r²SCAN run on Hf2TiMoSi4 (space group Pmmm), at 4 GPa finished: V/N = 15.4 Å³/atom
GGA-PBEsol run on MgHgS2 (space group P-4m2) finished: V/N = 23.9 Å³/atom
revPBE run on norsethite MgBaC2O6 (space group R-3c) (remark: doubtful: it includes the strain energy of another functional's geometry) finished: relative energy vs. the R-3m polymorph = -5.46 meV/atom
PBE+D3(BJ) run on Zr3HfSe8 (space group P-3m1), +1% (0001) biaxial strain finished: ε⊥ (normal to the (0001) plane) = -0.399 %
DFT-LDA run on NbWCN (space group P4/mmm) finished: heat of formation = -0.47 eV/atom
HSE06@PBE run on HgCdBr4, 2D slab, uniaxially strained in-plane by +1.6%, normal to a shortest lattice vector finished: theoretical bandgap energy = 3.22 eV
optB86b-vdW run on NiCoGeSi (space group Pmm2), -1% (100) biaxial strain (remark: doubtful: it relaxed to a cell whose proportions differ from the given one's by over 8%) finished: V/N = 12.1 Å³/atom
AM05 run on matlockite (PbFCl) (space group P4/nmm), at 6 GPa finished: hole effective mass mh* harmonically averaged over directions = 0.795 m_0
CHGNet 0.3.0 (machine-learned potential) run on Zn2SSe (space group P-4m2) finished: shear modulus (VRH average) = 19.59 GPa, polycrystalline Young's modulus (Hill) = 50.23 GPa, C11 = 58.04 GPa, C12 = 21.61 GPa, C13 = 31.68 GPa, C33 = 62.14 GPa
revPBE run on MoZrO5 (space group Pm) finished: V/N = 14.3 Å³/atom
GGA-PBEsol run on CdTi2Si (space group Pmmm) finished: heat of formation = -0.31 eV/atom
HSE06@PBE run on InAlO3 (space group R32), +1% biaxial strain in the (0001) plane finished: theoretical min. direct gap = 4.352 eV